Cu in place of Si at the CoSi(001) (B20)/TaN(0001) (WC-type, Ta-terminated) coincidence interface, area per solute 1.54 nm², supercell with 8:21 surface cells, rotation angle 0°, in-plane strains in TaN of -0.5% and -1.5%
functional: r2SCAN
remark: not checked against measurements; an idealized interface, with no sites tried inside the TaN; r2SCAN probably overstates its magnetism; the host has moments that may be an artifact; the interface was relaxed in a higher electronic state; the conductor would break within itself first
substitutional-solute segregation energy to the CoSi fracture surface from bulk CoSi (negative for favorable segregation): -0.31 eV